According to DD-PBE0 on HSE06 geometries, interstitial C in alpha-Al2O3 in R-3c (charge +3, spin 1/2, about C1 symmetry, nucleus: C with 3 O at 1.36 to 1.38 Å and 1 Al at 2.24 Å, part of the defect and with the most spin) (remark: a lower, rearranged state exists) has an isotropic ¹³C hyperfine coupling constant of 608 MHz, an anisotropic ¹³C HFC A<sub>aniso</sub> (A∥ = A<sub>iso</sub> + 2A_aniso) of 74.3 MHz and a N↑ − N↓ in the atom's Voronoi cell of 0.660 electrons.
At the ωB97M-V/SMD//B3LYP-D4 level, the intermediate in the aqueous cleavage of the Si-Si bond of Si(OH)3-SiH3 (a cluster model of silicon) by water (helped by HF) (3 further explicit waters, etchant at 1 mol/L, associative path; at this point: adduct) shows a Si-Si Wiberg bond order (bond to the leaving group) of 0.89, an IAO partial charge of the central Si of 1.52 e and a q<sub>IAO</sub>(leaving Si) of 0.28 e.
At the DFT (r2SCAN) level, polar orthorhombic (Pca21) Hf0.5Zr0.5O2 with Ce on 6.25% of the cation sites ((111) film at +1% biaxial strain, one quasi-random Hf15Zr15Ce2O64 cell, single domain, axis 1 the long one and 3 along the polarization as counted from fluorite) (remark: not checked against measurements) shows a piezoelectric coefficient e<sub>33</sub> of -1.36 C m⁻², a piezoelectric coefficient e<sub>31</sub> of -2.25 C m⁻², a piezoelectric coefficient e<sub>32</sub> of -1.73 C m⁻², a piezoelectric coefficient e<sub>15</sub> of -0.34 C m⁻² and a piezoelectric coefficient e<sub>24</sub> of 0.67 C m⁻².
According to HSE06 on r2SCAN geometries, an O atom (bonded to 2 In, 1 Ga and 1 Zn; 2.51 Å from the defect) at interstitial H (charge -1; as a hydroxyl; nearest metals Ga at 2.4 Å, In at 2.6 Å, In at 2.6 Å, Zn at 3.0 Å and Ga at 3.2 Å) in amorphous InGaZnO<sub>4</sub> cooled from the melt at 270 K/ps (remark: such values missed their lab check; a learned potential made the glass; it may ionize in a larger cell; metals trap two of the electrons, and in HSE06 such forms are almost never as stable as charge +1; includes a lasting rearrangement of the glass; the sign means little, as η is near 1) has a NQCC C_Q for ¹⁷O of 3.28 MHz.
At the transition-state theory on r2SCAN+rVV10 level, the reaction Cl* + Ge2H6 → H* + GeH2(GeH3)Cl on (2×1)-reconstructed Si<sub>0.5</sub>Ge<sub>0.5</sub>(100) with each dimer atom capped by one Cl (surface cell area 1.22 nm², p = 10 Pa) (remark: this method missed its lab check on sticking probabilities; a lower path may exist; a lower, reacted state exists; one random arrangement of the alloy) shows an Arrhenius parameter E<sub>a</sub> for the rate constant from the adsorbed state at 250 °C of 1.39 eV, a log10 of the first-order pre-exponential factor for reaction of the adsorbed species in s⁻¹ at 250 °C of 11.6, a log10 of the forward rate constant from the adsorbed state (s⁻¹) at 250 °C of -1.8, a lg(k<sub>rev</sub>/s⁻¹), T = 250 °C of 2.4 and a log10 of the reaction probability per surface collision at 250 °C of -15.8.
At the DFT-PBEsol level, C at the Rh(111)/TiN(111) coincidence interface with Ti-terminated TiN (A = 1.00 nm² per solute, coincidence lattice of 16:13 surface meshes, azimuthal rotation 13.9°, TiN strained by -0.4% and -0.4%) (remark: the same calculation in r2SCAN missed its lab check; an idealized interface, with no sites tried inside the TiN; the conductor would break within itself first) shows a change in ideal work of separation per segregant atom, Rice-Wang thermodynamic model, segregant on the TiN fracture surface (negative if embrittling) of -0.02 eV.
At the BEEF-vdW on rescaled rev-vdW-DF2 geometries level, substitutional Ti at the Co site 3.8 Å below the Si-terminated CoSi<sub>2</sub>(111) surface (remark: the same calculation in rev-vdW-DF2 missed its lab check on pure metals; the thin clean slab is slightly more stable with its upper planes slid; metastable, as the impurity lies lower away from the site) shows an energy to replace one cobalt atom with titanium, using solid titanium and ferromagnetic solid cobalt as reservoirs of 1.54 eV.
According to transition-state theory on r2SCAN+rVV10, the reaction Ru(EtCp)(dmpd) → C14H19Ru* + H* (by C-H scission; Ru(EtCp)(dmpd) = (2,4-dimethylpentadienyl)(ethylcyclopentadienyl)ruthenium) at a full inhibitor layer of (dimethylamino)trimethylsilane (bound by SiMe3(NMe2) → SiC5H14N* + ½ H2; 1.9 per nm²), less one molecule per cell, on clean ruthenium (0001) surface (surface cell area 1.57 nm², p = 10 Pa) (remark: not checked against measurements; an unconfirmed saddle; with estimated vibrations) has a lg(k<sub>rev</sub>/s⁻¹), T = 250 °C of 4.9 and a log10 of the reaction probability per surface collision at 250 °C of 0.0.
According to HSE06 (partly with r2SCAN force constants) + T-matrix and Boltzmann transport, the H<sub>O</sub> defect in rutile tin dioxide (charge +1, defect conc. 1E20 cm-3, w/o free-carrier scattering) (remark: the same calculation in r2SCAN missed its lab check on dopants that give free carriers) has an average inverse relaxation time for phonon-defect scattering at 1.5 THz (mass term only) of 0.010 ns⁻¹, an average inverse relaxation time for phonon-defect scattering at 2 THz (mass term only) of 0.030 ns⁻¹, an average inverse relaxation time for phonon-defect scattering at 3 THz (mass term only) of 0.11 ns⁻¹, an average inverse relaxation time for phonon-defect scattering at 4 THz (mass term only) of 0.38 ns⁻¹, an average inverse relaxation time for phonon-defect scattering at 6 THz (mass term only) of 3.9 ns⁻¹ and an average inverse relaxation time for phonon-defect scattering at 8 THz (mass term only) of 12 ns⁻¹.
At the ωB97X-D3(BJ) level, the gas-phase addition of SiH<sub>4</sub> to MoO<sub>2</sub>F<sub>2</sub> to form Mo(SiH<sub>3</sub>O)(OH)F<sub>2</sub> shows a Hirshfeld charge q_Mo in reactant 1 of 1.10 e, a bond distance d(H–Si) (reactant 2, reacting bond) of 1.48 angstrom and a BO_Mayer(H–Si) of the reacting bond in reactant 2 of 0.96.
At the DFT (LDA) level, Y-doped wurtzite Al<sub>0.67</sub>Sc<sub>0.33</sub>N with Y on 8.33% of cation sites (σ = 0, monodomain, single SQS configuration, Al<sub>28</sub>Sc<sub>16</sub>Y<sub>4</sub>N<sub>48</sub>) (remark: the same calculation in r2SCAN+rVV10 missed its lab check) shows a piezoelectric strain constant d<sub>33</sub> of 40.2 pm/V, a piezoelectric strain constant d<sub>31</sub> of -14.9 pm/V, a piezoelectric strain constant d<sub>15</sub> of -3.0 pm/V and an effective d33,f of a film clamped by its substrate, along c of 16.65 pm/V.
At the ωB97M-V/C-PCM//B3LYP-D4 level, the breaking of the Si-O bond in a cluster model of SiO<sub>2</sub>, SiF<sub>3</sub>-OSi(OH)<sub>3</sub>, on reaction with NH<sub>2</sub>O⁻ in the aqueous phase (explicit solvation by 3 further H2O, 1 mol dm⁻³ etchant, by an associative mechanism) (remark: this method missed its lab check) shows a G(reactant complex) − G(separated reactants) at 25 °C of -49.1 kJ/mol, a ΔG at 25 °C from the separated reactants to the first transition state (Si–O bond formation with hydrogen transfer) of -36.4 kJ/mol, a Gibbs free energy of the first intermediate (adduct) relative to the separated reactants at 25 °C of -91.0 kJ/mol, a Gibbs free energy of the second intermediate (adduct) relative to the separated reactants at 25 °C of -73.2 kJ/mol, a ΔG(INT3, adduct) vs. separated reactants at 25 °C of -101.6 kJ/mol and a ΔG(TS4) vs. separated reactants (Si-O breaks, H transfer, 25 °C) of -50.2 kJ/mol.
According to LC-ωPBE-D3(BJ)/SMD//B3LYP-D4, the aqueous cleavage of the Si-O bond of Si(OH)2-O in the ring Si(OH)2O(Si(OH)2O)2 (a cluster model of strained SiO2) by OH⁻ (3 further explicit waters, etchant at 1 mol/L, associative path) (remark: this method missed its lab check; the change with temperature is unreliable) has a log10 k (Eyring, per bond, k in s⁻¹, 80 °C, 1 M etchant) of 4.7.
According to transition-state theory on RPBE//r2SCAN+rVV10, the etch step (*O)3SiBr + HF(g) → (*O)3SiF + HBr(g) (HF replacing Br) on α-cristobalite SiO<sub>2</sub>(101) surface with 4.9 single silanols/nm² (cell area 1.63 nm²) (remark: r2SCAN+rVV10 missed its lab check on barriers) has a log10 of the elementary-step rate per free surface site in s⁻¹ from the gas at p = 1 Torr and T = 25 °C of -19.8, a log10 of the elementary-step rate per free surface site in s⁻¹ from the gas at p = 1 Torr and T = 250 °C of -10.3, a log10 of the elementary-step rate per free surface site in s⁻¹ from the gas at p = 1 Torr and T = 600 °C of -5.1, a log10 of the rate constant in s⁻¹ for reaction from the adsorbed state at 25 °C of -13.4 and a log10 of the rate constant in s⁻¹ for reaction from the adsorbed state at 250 °C of -2.3.
At the hybrid DFT (HSE06) level, the O<sub>i</sub> defect in bixbyite indium oxide in #206 (N↑ − N↓ equivalent to 1 μB at q = +1 and 0 μB at q = 0) (remark: from an extrapolated curve; such barriers missed their lab check, and real ones can be far lower) shows a ΔE<sub>b</sub> for e⁻ capture (Marcus), initial charge state +1 of 0.01 eV.
At the LDA on r2SCAN+rVV10 geometries level, Y substituting for Al at the 180° domain wall on (21-30) in wurtzite AlN (IDB*, kink density 1 per 2.5 cells, wall displacement via kink migration, charge 0, wall coverage one defect per 123 Å²) (remark: not checked against measurements) shows an E<sub>b</sub> (wall step through the defect, easier direction) of 1.127 eV, an energy barrier for the DW to step through the point defect, hard direction of motion of 1.153 eV, an overall energy barrier for the domain wall to pass the defect, easier direction of 1.554 eV, an overall DW propagation barrier across the defect site (harder direction) of 1.635 eV and a barrier to domain-wall motion in the defect-free reference, same wall area of 1.448 eV.
According to HSE06 ΔSCF on r2SCAN+rVV10 geometries, a surface N atom (bonded to 3 H and Al; donating an H bond to F, donating an H bond to N; 0.1 Å above the adsorbate-free surface's top heavy atom) beside reacted HF (split into F (with no bond to the surface) and H (on N)) on (NH<sub>2</sub> + H)/AlN(10-10) (one Al-NH<sub>2</sub> bond per top Al, one N-H bond per top N) (θ = 1.08 nm⁻²) (remark: its lab check passed, but had no case like this; other products may be lower) has a N 1s core-electron binding energy (CEBE) from the adsorbate-free substrate's vacuum level on a scale anchored to one measured line of 403.90 eV and an E<sub>B</sub>(N 1s) − E<sub>B</sub>(substrate N 1s) of 2.96 eV.
At the transition-state theory on r2SCAN+rVV10 (no better than guessing on published processes) level, the initial uptake of isopropoxodimethylaluminium after the inhibitor acetic acid (100 Pa; a full layer wherever it stays) on bare Ru(0001) surface relative to amorphous Al<sub>2</sub>O<sub>3</sub> with 7.2 OH nm⁻² (10 Pa precursor partial pressure) (remark: this method missed its lab check on sticking probabilities; first steps on ideal surfaces, not a film's selectivity; one patch of a glass that a learned potential made; the slab has a lower form; this approach missed its lab check on selectivity; uptake on Al2O3 may be too low; uptake on Ru(0001) may be too low) shows a log10 uptake rate on Ru(0001) minus log10 uptake rate on Al<sub>2</sub>O<sub>3</sub> at 150 °C of 5.8 and a log10 uptake rate on Ru(0001) minus log10 uptake rate on Al<sub>2</sub>O<sub>3</sub> at 250 °C of 5.2.
According to ωB97M-V/SMD//B3LYP-D4, the second transition state in the aqueous cleavage of the Si-N bond of Si(NH2)3-N(SiH3)2 (a cluster model of silicon nitride) by H3PO4 with H3O⁺ (3 further explicit waters, etchant at 1 mol/L, its parts already together, associative path; at this point: H transfer) has a WBI of the Si–N bond to the leaving group of 0.76, an IAO partial charge of the central Si of 1.76 e and a q<sub>IAO</sub>(leaving N) of -1.33 e.
According to DFT-PBEsol, Mn_5 cluster on 1L-WSe<sub>2</sub> (most stable structure located, not reacted with the substrate) (remark: the same calculation in r2SCAN+rVV10 missed its lab check) has an island binding energy per atom with respect to well-separated adatoms (> 0 if bound) of 1.33 eV, an energy required to detach a single atom from the cluster onto the bare surface as an isolated adatom of 2.09 eV, a mean adsorption energy per atom relative to free atoms (positive = exothermic) of 2.12 eV and an E<sub>frag</sub> (3 + 2 atoms, fragments adsorbed) of 2.87 eV.
According to hybrid DFT (HSE06), C on As's site next to a vacancy of As in zinc-blende GaAs in F-43m (in its lowest form at each charge) has a CTL (+2/0) referenced to the valence band edge, cell volume changed hydrostatically by -1.5% of 0.213 eV, a CTL (+2/0) referenced to the valence band edge, cell volume changed hydrostatically by +1.5% of 0.414 eV, a charge transition level ε(+2/0) relative to the VBM at -2% biaxial strain in the (001) plane, most favorable defect orientation of 0.023 eV, a charge transition level ε(+2/0) relative to the VBM at +2% biaxial strain in the (001) plane, most favorable defect orientation of 0.304 eV, a (+2/0) charge transition level above the VBM at -1% strain under uniaxial stress along [110], most favorable defect orientation of 0.178 eV and a (+2/0) charge transition level above the VBM at +1% strain under uniaxial stress along [110], most favorable defect orientation of 0.313 eV.
At the rev-vdW-DF2//r2SCAN+rVV10 level, the reaction In(CH3)3(g) + H* → In(CH3)2* + CH4(g) (exchange with a surface group; the molecule's C atom bonds to the surface group's H atom, and the rest of the molecule stays on the surface) at a surface Ga atom on H-covered GaN(0001) (H on three top atoms in four, 1.05 nm² cell) (remark: not checked against measurements; other bonds change too; the product isn't quite the equation's) shows a backward barrier from the adsorbed products of 1.02 eV.
According to RPBE//rev-vdW-DF2, PH adsorbed on Ni/Si-terminated NiSi(010) (axes b < a < c) (remark: the same calculation in rev-vdW-DF2 missed its lab check) has a formation energy relative to PH<sub>3</sub>(g) and H<sub>2</sub>(g) of -0.99 eV.
At the scalar-relativistic r2SCAN level, the Mo + Re system (two neutral atoms in free space) (lowest-energy electronic solution found, classical scattering integral over the repulsive part of the pair potential, energy as E<sub>CM</sub>) (remark: not checked against measurements) shows a cross section for momentum transfer at an energy of 100 eV of 4.67 Å², a cross section for momentum transfer at an energy of 300 eV of 3.21 Å², a cross section for momentum transfer at an energy of 1000 eV of 1.93 Å² and a cross section for momentum transfer at an energy of 3000 eV of 1.08 Å².